Crystal & Symmetry & Functional & Result \\
\hline
Mn$_{9}$TiO$_{20}$ & C2/m, No. 12 & r2SCAN+U & electron occupation of the 3d subshell per manganese atom 4.8; Mn 3d-band center vs. VBM (occupied states) -3.71 eV; electron occupation of the 3d subshell per titanium atom 1.8; Ti 3d-band center vs. VBM (occupied states) -3.30 eV; electron occupation of the 2p subshell per oxygen atom 4.8; O 2p-band center vs. VBM (occupied states) -2.65 eV \\
Cs$_{3}$Ag$_{2}$MnBr$_{9}$ & P$\bar{3}$m1, No. 164 & r2SCAN+U+rVV10 & silver 4d density of states at the Fermi energy per eV per silver atom 0.52; manganese 3d density of states at the Fermi energy per eV per manganese atom 0.12; bromine 4p density of states at the Fermi energy per eV per bromine atom 0.31 \\
Zr$_{12}$AuAl$_{3}$ & P4/mmm, No. 123 & r2SCAN & volume 20.9 Å3/atom \\
LaCoP & P6$_{3}$/mmc, No. 194 & r2SCAN & real part of the dielectric function at 633 nm -1.8; ε$_{2}$ at 633 nm 10 \\
orthorhombic Re4ThSi2 & Pnnm & r2SCAN & interband ε$_{2}$ at 0.5 eV 29; interband ε$_{2}$ at 0.75 eV 23; interband ε$_{2}$ at 1 eV 22; interband ε$_{2}$ at 1.25 eV 23; interband ε$_{2}$ at 1.5 eV 22; interband ε$_{2}$ at 2 eV 20 \\
KTlUCl$_{6}$ & P$\bar{3}$1c, No. 163 & r2SCAN+U & volume 35.4 Å3/atom \\
Ag$_{3}$CuF$_{8}$ & R$\bar{3}$m, No. 166 & HSE06 & computed band-gap energy 0.00 eV \\
MnCo$_{3}$Pt$_{4}$ & Pmma, No. 51 & r2SCAN & electron occupation of the 3d subshell per manganese atom 5.6; centre of gravity of the occupied Mn 3d states with respect to the Fermi energy -2.63 eV; electron occupation of the 3d subshell per cobalt atom 7.6; centre of gravity of the occupied Co 3d states with respect to the Fermi energy -2.61 eV; electron occupation of the 5d subshell per platinum atom 9.0; centre of gravity of the occupied Pt 5d states with respect to the Fermi energy -3.64 eV \\